First-principles data

[dielectric-dependent PBE0] amorphous Sc0.5Si0.5O1.07N0.46 on an AlGaAs2 substrate (remark: a learned potential made the glass; this method failed its lab check): calculated insulator gap = 5.622 eV
[dielectric-dependent PBE0] amorphous MgSiO3 on monolayer MoS2 (remark: a learned potential made the glass; this method failed its lab check): calculated insulator gap = 7.860 eV
[dielectric-dependent PBE0] amorphous SrTiO3 on an AlGaAs2 substrate (remark: a learned potential made the glass; this method failed its lab check): calculated insulator gap = 5.748 eV
[dielectric-dependent PBE0] amorphous Al0.6Sc0.4O1.5 on an InGaAs2 substrate (remark: a learned potential made the glass; this method failed its lab check): calculated insulator gap = 6.516 eV
[dielectric-dependent PBE0] amorphous Mg0.7Ba0.3O on a GaN substrate (remark: a learned potential made the glass): calculated insulator gap = 5.079 eV
[dielectric-dependent PBE0] amorphous Be0.7Hf0.3O1.3 on a GaN substrate (remark: a learned potential made the glass): calculated insulator gap = 7.111 eV
[dielectric-dependent PBE0] amorphous Zr0.8Dy0.2O1.9 on a GaN substrate (remark: a learned potential made the glass; 4f levels left out): calculated insulator gap = 5.569 eV
[dielectric-dependent PBE0] amorphous Sr0.8Nb0.2O1.3 on a GaN substrate (remark: a learned potential made the glass): calculated insulator gap = 5.031 eV